Simulation summary

## amorphous InGaZnO4 quenched at 270 K/ps, O atom (bonded to 1 Ga and 3 Zn; 2.96 Å from the defect) at interstitial H (charge -1; as H on metal; nearest metals Zn at 1.6 Å, Ga at 2.4 Å, Ga at 2.6 Å, Zn at 3.3 Å and Zn at 3.4 Å)
r²SCAN results
remark: not checked against measurements; a learned potential made the glass; usually not the lowest form at this charge; includes a lasting rearrangement of the glass; without the cell's charged background, about 0.2 eV higher per unit of positive charge; with the core hole its sign may differ
O 1s binding energy shift in the initial-state approximation, relative to the O mean in the pristine film: -0.01 eV
initial-state ΔBE(O 1s) vs. the same atom without the defect: -0.24 eV

## bare Cu(111), reaction iPrOH → OiPr* + H* (by O-H scission; iPrOH = isopropanol), 0.88 nm² cell, gas at 10 Pa
transition-state theory on r2SCAN+rVV10 results
remark: this method missed its lab check on sticking probabilities; assumes that the H is carried off
log10 of the net rate per site in s⁻¹ at 150 °C, ignoring competing reactions: -1.8
log10 of the net rate per site in s⁻¹ at 250 °C, ignoring competing reactions: -1.4
log10 of the net rate per site in s⁻¹ at 350 °C, ignoring competing reactions: -1.0
log10 of the net rate per site in s⁻¹ at 450 °C, ignoring competing reactions: -0.7